Computed values

1. HfScY₂P₄ (space group No. 10): r2SCAN bulk modulus 108 GPa